Zr at the Σ5 (001) twist grain boundary in bcc Mo, A = 0.99 nm² per solute by RPBE (remark: only its sign in r2SCAN was checked against measurements) → effect of solute on work of separation, per solute atom, Rice-Wang (positive = cohesion-enhancing, negative = embrittling), ground-state solute site on either fracture surface -0.52 eV
hcp Ru (11-24)[1-100] symmetric tilt grain boundary containing Mg, A = 0.65 nm² per solute by r2SCAN (remark: only its sign was checked against measurements; the host has moments that may be an artifact) → effect of solute on work of separation, per solute atom, Rice-Wang (positive = cohesion-enhancing, negative = embrittling), ground-state solute site on either fracture surface -1.46 eV, change in work of separation per unit area (solute at its most stable site on either fracture surface) -0.36 J/m^2